First-principles data

## O_i near the a-Al2O3/a-InGa3Zn2O8 interface, 6.4 Å into the amorphous InGa3Zn2O8 from interface 2, bonded to 1 O at charge +2, bonded to 1 Ga + 2 In + 1 Zn at charge -2
TASK results
remark: one site in one model; a metastable level in HSE06; the glass itself may hold the carrier; the defect moves or rebonds away from this site; the same calculation in HSE06 missed its lab check
ε(0/-1) − E_VBM, a-InGa3Zn2O8: 0.81 eV
ε(-1/-2) − E_VBM, a-InGa3Zn2O8: 0.26 eV

## gas-phase metathesis of NbF5 with SiH3N(CH3)2 to form Nb(N(CH3)2)F4 and SiH3F
ωB97X-D3(BJ) results
internuclear separation of the reacting Nb–F bond in the first reactant: 1.87 Å
Nb–F Mayer bond order in the first reactant (reacting bond): 0.93
Hirshfeld charge q_Nb in reactant 1: 1.16 e
length of the silicon–nitrogen bond that reacts in the second reactant: 1.72 Å
BO_Mayer(Si–N) of the reacting bond in reactant 2: 1.11
charge on the silicon centre in the second reactant by Hirshfeld partitioning: 0.34 e

## PdAl [P2_13], interstitial Al
LAK + defect scattering theory results
remark: not checked against measurements; may not be converged with the cell's size; another form has nearly the same energy
dρ_0/dc (c → 0): 15.5 μΩ cm per at.%

## hydrolytic cleavage of the indium–nitrogen bond of the InN model compound InCl2(H2O)-NH2 by H3O⁺ in aqueous acid, 3 further explicit waters, etchant at 1 mol/L, hydrolysis
ωB97M-V/SMD//B3LYP-D4 results
remark: this method missed its lab check; the metal has fewer neighbors than in many solids, so may react far more easily than its film; the metal may hold too few waters; ωB97M-V's barriers on metals are below measured ones
gas-phase electronic energy component of the Gibbs free energy of activation at 25 °C: 62.2 kJ/mol
implicit solvation contribution to the free energy barrier at 25 °C: 2.7 kJ/mol
contribution of the zero-point energy change to the free energy of activation at 25 °C: -4.2 kJ/mol
thermal enthalpy correction to ΔG‡ (excluding ZPE) at 25 °C: -1.4 kJ/mol
entropic contribution (−TΔS‡) to the Gibbs free energy of activation at 25 °C: 2.9 kJ/mol

## gas-phase dissociative electron attachment e⁻ + Hf(OMe)3 → Hf(OMe)2 + OCH3⁻
r²SCAN-D4//ωB97X-D3(BJ) results
remark: not checked against measurements
0 K thermochemical threshold energy: 3.80 eV

## CH3 on Br-precovered Mo(110) (6.2 Br/nm²), 1.12 nm² cell
rev-vdW-DF2 results
remark: this method missed its lab check on clean surfaces
adsorption energy (negative values indicate binding): -2.29 eV
change in adsorption energy relative to the clean surface (positive = weaker binding): 0.39 eV

## amorphous InGaZnO4 (cooled at 270 K/ps), Ga atom (bonded to 5 O at 1.90 to 2.02 Å), defect-free, quenched sample 6
r2SCAN results
remark: such values missed their lab check; a learned potential made the glass
quadrupole interaction constant C_Q of the ⁷¹Ga nucleus: 18.3 MHz
quadrupolar asymmetry: 0.65

## the gas-phase dissociative ionization e⁻ + Si(O)MeCl → SiMeCl + O⁺ + 2 e⁻
CCSD(T)//ωB97X-D3(BJ) results
remark: not checked against measurements
0 K thermochemical threshold energy: 19.61 eV

## gallium zinc oxide (amorphous, 1 Ga per 5 Zn), O atom (bonded to 1 Ga and 2 Zn; 3.76 Å from the defect) at interstitial H (charge -1; as a hydroxyl; nearest metals Zn at 2.2 Å, Ga at 2.3 Å, Zn at 2.5 Å, Zn at 2.6 Å and Zn at 2.7 Å)
r2SCAN results
remark: such values missed their lab check; a learned potential made the glass; metals trap two of the electrons, and in HSE06 such forms are almost never as stable as charge +1; includes a lasting rearrangement of the glass
C_Q(¹⁷O): 2.48 MHz
quadrupolar asymmetry: 0.86

## gas-phase reaction AlH2Me → AlHMe + H
CCSD(T)//PBE0-D3(BJ) results
remark: not checked against measurements
bond-breaking enthalpy at 298 K: 356.1 kJ/mol

## the aqueous cleavage of the Si-O bond of Si(OH)2-O in the ring Si(OH)2O(Si(OH)2O)3 (a cluster model of SiO2) by HF2⁻, 3 further explicit waters, etchant at 1 mol/L, associative path
ωB97M-V/SMD//B3LYP-D4 results
remark: this method missed its lab check; in ωB97M-V/SMD it lies below a neighboring minimum, so is no barrier from that side
ΔG(TS3, H transfer) vs. separated reactants at 25 °C: 12.6 kJ/mol
free energy of the Si–O bond-breaking transition state TS4 relative to the isolated reactants at 25 °C: 7.6 kJ/mol

## ZrSi2 [Cmcm], Zr vacancy
r²SCAN + dilute-defect thermodynamics with r²SCAN vibrations results
remark: this method missed its lab check on diffusion in compounds
lg cd at thermal equilibrium, 400 °C, stoichiometric material, cd per lattice site: -8.3
log₁₀ of the thermal-equilibrium defect concentration per lattice site at 400 °C for an 0.2 at.% Si excess: -2.5
log₁₀ of the thermal-equilibrium defect concentration per lattice site at 400 °C for an 0.2 at.% Zr excess: -19.7

## polar orthorhombic (Pca21) HfO2 with Er on 6.25% of the cation sites and compensating vacancies on 1.56% of the O sites, (111) film at +2% biaxial strain, one quasi-random Hf30Er2O63 cell
r²SCAN+rVV10 results
remark: not checked against measurements; 4f levels left out
calculated E_gap (counting any defect levels): 3.90 eV

## a-HfO2 (6.7 OH/nm²), reaction [C2H5O]* + Hf(OtBu)4 → OtBu* + [C2H5O]Hf(OtBu)3 (Hf(OtBu)4 = tetrakis(tert-butoxo)hafnium) at a full inhibitor layer of ethanol (bound by EtOH + OH* → C2H5O* + H2O; 5.9 per nm²), 1.19 nm² cell
rev-vdW-DF2//r²SCAN+rVV10 results
remark: not checked against measurements; in the adsorbed product the ligand only bridges to the surface; one patch of a glass that a learned potential made
ΔEr for forming the adsorbed products from the non-interacting reactants: 1.80 eV

## the reaction AlH(N(CH3)3)* → Al(N(CH3)3)* + H* on Co(0001)
harmonic transition-state theory on rev-vdW-DF2 results
remark: this method missed its lab check on barriers
300 °C reverse rate constant per site at unit coverages, log10(k/s⁻¹): 11.5

## electron-induced heterolytic cleavage MoO2Cl2 → MoO2Cl⁺ + Cl⁻ in the gas phase
ωB97M-V//ωB97X-D3(BJ) results
remark: not checked against measurements
0 K thermochemical threshold energy: 9.95 eV

## amorphous Si3N4 with surface densities of 4.3 NH2 and 4.3 NH per nm², reaction [C2H3O2]* + RuCpEt(CO)2 → [C2H3O2]Ru(C5H5)Et(CO)* + CO (RuCpEt(CO)2 = dicarbonyl(cyclopentadienyl)(ethyl)ruthenium) at a full inhibitor layer of acetic acid (bound by AcOH + NH2* → C2H3O2* + NH3; 4.3 per nm²), 1.16 nm² cell
HSE06-D3(BJ)//r²SCAN+rVV10 results
remark: not checked against measurements; from a constrained structure, not a true saddle; its edge-sharing tetrahedra may be unusually reactive; one patch of a glass that a learned potential made; the slab has a lower form
transition-state energy relative to the separated reactants: 1.51 eV
energy barrier with respect to the adsorbed state: 2.34 eV

## chlorine-doped SnO2 (space group P42/mnm) with 3.12% of the oxygen substituted (1.7×10²¹ dopant atoms/cm³), periodic array of neutral dopants, at the undoped r2SCAN lattice, site symmetry mm2, no spin-orbit coupling
TASK on r²SCAN geometries results
remark: the same calculation in HSE06 missed its lab check; another form is close in energy, and other methods may prefer it
calculated shift in bandgap energy from the undoped to the doped crystal (host-like band edges): -0.047 eV

## Os2Al3 [I4/mmm], interstitial Os
r2SCAN results
remark: not checked against measurements; its lowest form is Os on Al's site plus Al interstitial; a lower path may exist; uses lower magnetic states in which it wasn't relaxed
saddle-point volume minus initial-state volume for a jump along c: -0.4 Å3
effective attempt frequency from the Vineyard formula, c direction: 33 THz
magnitude of the imaginary frequency at the saddle point along c: 1.5 THz

## two-atom system of uncharged Ru and Lu in free space, lowest electronic state found, head-on collision, by centre-of-mass energy
scalar-relativistic PBE0 results
remark: not checked against measurements
classical turning point at 1 eV: 1.716 Å
classical turning point at 3 eV: 1.652 Å
classical turning point at 10 eV: 1.525 Å
classical turning point at 30 eV: 1.359 Å
classical turning point at 100 eV: 1.138 Å
classical turning point at 300 eV: 0.928 Å

## Mo-site Nb paired with a neighbouring Se vacancy in free-standing ML 2H-MoSe2
r²SCAN+rVV10 results
remark: such values missed their lab check
charge-state transition level (−1/0) referenced to the VBM: 0.49 eV
charge-state transition level (−1/0) under the CBM: 1.08 eV
defect level ε(0/-1) with respect to the vacuum level: -5.09 eV
charge-state transition level (−2/−1) referenced to the VBM: 2.20 eV
charge-state transition level (−2/−1) under the CBM: -0.63 eV
defect level ε(-1/-2) with respect to the vacuum level: -3.38 eV

## amorphous multicomponent oxide with In, Ga and Zn cations in a mole ratio of 5:1:6, O atom (bonded to 1 Ga and 3 Zn; 2.72 Å from the defect) at an O vacancy holding two H (charge 0; as two H on metals; the missing O was bonded to 2 In and 1 Ga; nearest metals Ga at 1.8 Å, In at 2.1 Å, Zn at 3.0 Å, In at 3.2 Å and Zn at 3.4 Å)
HSE06 on r²SCAN geometries results
remark: such values missed their lab check; a learned potential made the glass; includes a lasting rearrangement of the glass
C_Q(¹⁷O): 4.22 MHz

## aqueous [Ag(CN)3]²⁻, trigonal planar, singlet, ligand bound by 3 C; ligand, in any protonation state: cyanide
B3LYP-D4/C-PCM with 12 explicit outer waters results
average distance between Ag and the ligand's coordinating C: 2.174 Å
hydrogen-bond number NHB (donor: solute, acceptor: outer waters): 0.00
nHB accepted from outer-shell waters: 8

## a shorted capacitor of polar (Pca21) Hf0.5Zr0.5O2 (001) between Ti-ended TiN(111) electrodes, 8 cation planes thick, ordered alloy, rock-salt TiN strained to fit the film, abrupt single-domain model, polarization counted from cubic fluorite, with 1 O removed for each outermost cation at its top interface
TASK on r²SCAN+rVV10 geometries results
remark: not checked against measurements; a band edge is near the Fermi level in r2SCAN+rVV10, so carriers may spill into the film; such voltages were far off in lab checks, mostly with the wrong sign
built-in potential at zero displacement field (top minus bottom electron barrier): -0.18 V